Computed values

Formula & Space group & System & Functional & Remark & Result \\
\hline
Co$_{3}$CuNi$_{2}$ & No. 156 & lattice fixed to that of Co$_{3}$PtNi$_{2}$ & GGA-PBEsol & - & average nearest-neighbour interatomic distance 2.470 Å; average of the 12 shortest interatomic distances from the Cu site 2.565 Å \\
Sc2AlBN4 & Pm & on the lattice of Ga2AlBN4 & r2SCAN meta-GGA & - & average nearest-neighbour interatomic distance 1.723 Å; average of the 4 shortest interatomic distances from the Sc site 2.145 Å \\
A15 Cr$_{3}$Pt & - & under biaxial strain of +2.25% in the (111) plane, other dimensions fixed & r2SCAN meta-GGA & - & average nearest-neighbour interatomic distance 2.418 Å; minimum distance from Pt to its nearest neighbors 2.623 Å; maximum first-shell bond length around platinum 2.631 Å \\
palmierite-type Ba$_{3}$V$_{2}$O$_{8}$ & - & +1% uniaxial deformation along [1-100], cell otherwise fixed & r2SCAN meta-GGA & - & average nearest-neighbour interatomic distance 1.933 Å; minimum distance from V to its nearest neighbors 1.704 Å; maximum first-shell bond length around vanadium 1.724 Å \\
Ge-III & - & under biaxial strain of +1% in the (001) plane, other dimensions fixed & HSE06 hybrid DFT & - & average nearest-neighbour interatomic distance 2.500 Å; minimum distance from Ge to its nearest neighbors 2.500 Å; maximum first-shell bond length around germanium 2.522 Å \\
NbB2F8 & C2/m & on the lattice of VB2F8 & r²SCAN+D3(BJ) & - & average nearest-neighbour interatomic distance 1.463 Å; average of the 6 shortest interatomic distances from the Nb site 2.205 Å \\
α-nitrogen (N) & - & pressure: 0.5 GPa & HSE06+D3 & - & average nearest-neighbour interatomic distance 1.101 Å; minimum distance from N to its nearest neighbors 1.101 Å; maximum first-shell bond length around nitrogen 1.101 Å \\
MnRu$_{2}$As & No. 123 & spiral order, spins rotating in 120° steps & GGA-PBEsol & - & average nearest-neighbour interatomic distance 2.585 Å \\
MgNbCu$_{4}$ & No. 216 & lattice fixed to that of MgHfCu$_{4}$ & r2SCAN meta-GGA & - & average nearest-neighbour interatomic distance 2.603 Å; average of the 16 shortest interatomic distances from the Nb site 2.921 Å \\
PAt3 & R-3 & +1.5% biaxial strain in the (0001) plane & rev-vdW-DF2 & doubtful: the cell may not be fully relaxed & average nearest-neighbour interatomic distance 2.763 Å; minimum distance from P to its nearest neighbors 2.763 Å; maximum first-shell bond length around phosphorus 3.099 Å \\
hexagonal La2O3 & P-3m1 & +3.6% shear strain between [0001] and [1-100] & HSE06 hybrid DFT & - & average nearest-neighbour interatomic distance 2.422 Å; minimum distance from La to its nearest neighbors 2.354 Å; maximum first-shell bond length around lanthanum 2.792 Å \\
BaBi$_{2}$HfO$_{6}$ & No. 146 & lattice fixed to that of SrBi$_{2}$HfO$_{6}$ & HSE06 hybrid DFT & - & average nearest-neighbour interatomic distance 2.177 Å; average of the 6 shortest interatomic distances from the Ba site 2.669 Å \\
Zr$_{2}$Hf$_{2}$C$_{3}$N & No. 166 & lattice fixed to that of Zr$_{2}$Ti$_{2}$C$_{3}$N & r2SCAN meta-GGA & - & average nearest-neighbour interatomic distance 2.228 Å; average of the 6 shortest interatomic distances from the Hf site 2.229 Å \\
CsAgCdSe2 & I-4m2 & on the lattice of CsAgCdTe2 & HSE06 hybrid DFT & - & average nearest-neighbour interatomic distance 3.055 Å; average of the 4 shortest interatomic distances from the Se site 2.790 Å \\
BaAu$_{2}$AlGa & No. 25 & strained +2.4% in shear between [010] and [001] & r2SCAN meta-GGA & - & average nearest-neighbour interatomic distance 2.799 Å; minimum distance from Au to its nearest neighbors 2.610 Å; maximum first-shell bond length around gold 2.712 Å \\
C$_{6}$H$_{6}$TlIO$_{2}$ & No. 2 & lattice fixed to that of C$_{6}$H$_{6}$AlIO$_{2}$ & HSE06+D3 & - & average nearest-neighbour interatomic distance 1.224 Å; average of the 2 shortest interatomic distances from the Tl site 2.068 Å \\
Y$_{3}$ScO$_{6}$ & No. 148 & +4.5% uniaxial deformation along [0001], cell otherwise fixed & HSE06 hybrid DFT & - & average nearest-neighbour interatomic distance 2.183 Å; minimum distance from O to its nearest neighbors 2.138 Å; maximum first-shell bond length around oxygen 2.398 Å \\
WNiP & No. 189 & -3.6% uniaxial deformation along [0001], cell otherwise fixed & r2SCAN meta-GGA & - & average nearest-neighbour interatomic distance 2.285 Å; minimum distance from W to its nearest neighbors 2.398 Å; maximum first-shell bond length around tungsten 3.021 Å \\
Co$_{4}$In$_{3}$Ni$_{3}$ & No. 156 & lattice fixed to that of Co$_{4}$Pd$_{3}$Ni$_{3}$ & r2SCAN meta-GGA & - & average nearest-neighbour interatomic distance 2.420 Å; average of the 12 shortest interatomic distances from the In site 2.741 Å \\
LaFe$_{3}$O$_{4}$ & No. 223 & lattice fixed to that of LaAg$_{3}$O$_{4}$ & r2SCAN meta-GGA & - & average nearest-neighbour interatomic distance 2.223 Å; average of the 4 shortest interatomic distances from the Fe site 2.162 Å \\
Cd$_{4}$S$_{3}$Se & No. 6 & strained +4.5% in shear between [100] and [001] & HSE06 hybrid DFT & - & average nearest-neighbour interatomic distance 2.562 Å; minimum distance from Se to its nearest neighbors 2.634 Å; maximum first-shell bond length around selenium 2.661 Å \\
MnHfF$_{6}$ & No. 225 & ↑↑↓↓ & GGA-PBEsol & - & average nearest-neighbour interatomic distance 2.003 Å \\
CdZn$_{4}$Se$_{5}$ & No. 119 & lattice fixed to that of PbZn$_{4}$Se$_{5}$ & HSE06 hybrid DFT & - & average nearest-neighbour interatomic distance 2.546 Å; average of the 4 shortest interatomic distances from the Cd site 2.695 Å \\
Ni$_{6}$Cu$_{2}$Sn$_{4}$BiSb & No. 1 & lattice fixed to that of Ni$_{6}$Au$_{2}$Sn$_{4}$BiSb & r2SCAN meta-GGA & - & average nearest-neighbour interatomic distance 2.562 Å; Cu-site bond distance averaged over the first neighbor shell 2.763 Å \\
Hf5Co & Cmmm & on the lattice of Nb5Co & r2SCAN meta-GGA & - & average nearest-neighbour interatomic distance 2.669 Å; average of the 14 shortest interatomic distances from the Hf site 2.996 Å \\
In$_{2}$Cu$_{2}$Hf$_{2}$Se$_{5}$S & No. 6 & +3% uniaxial deformation along [100], cell otherwise fixed & r2SCAN meta-GGA & - & average nearest-neighbour interatomic distance 2.615 Å; minimum distance from Cu to its nearest neighbors 2.287 Å; maximum first-shell bond length around copper 2.673 Å \\
CaPt$_{4}$In$_{2}$Sn & No. 166 & lattice fixed to that of CaAu$_{4}$In$_{2}$Sn & GGA-PBEsol & - & average nearest-neighbour interatomic distance 2.783 Å; Pt-site bond distance averaged over the first neighbor shell 3.116 Å \\
Ca$_{2}$PtPdPb$_{4}$ & No. 38 & lattice fixed to that of Ba$_{2}$PtPdPb$_{4}$ & r2SCAN meta-GGA & - & average nearest-neighbour interatomic distance 2.989 Å; average of the 13 shortest interatomic distances from the Ca site 3.699 Å \\
Nb2MoWSe8 & Pm & -2% biaxial strain in the (001) plane & r²SCAN+D3(BJ) & doubtful: the cell's symmetry or starting geometry may have kept it from a lower structure & average nearest-neighbour interatomic distance 2.547 Å \\
ZnO2 & Pa-3 & +3% uniaxial strain along [111], other dimensions held & HSE06 hybrid DFT & - & average nearest-neighbour interatomic distance 1.686 Å; minimum distance from Zn to its nearest neighbors 2.126 Å; maximum first-shell bond length around zinc 2.142 Å \\
Cd$_{3}$SeTe$_{2}$ & No. 5 & lattice fixed to that of Hg$_{3}$SeTe$_{2}$ & GGA-PBEsol & - & average nearest-neighbour interatomic distance 2.748 Å; Cd-site bond distance averaged over the first neighbor shell 2.753 Å \\
WTe3 & Cmcm & +1.8% shear strain between [001] and [100] & r²SCAN+rVV10 & - & average nearest-neighbour interatomic distance 2.794 Å; minimum distance from W to its nearest neighbors 2.760 Å; maximum first-shell bond length around tungsten 2.867 Å \\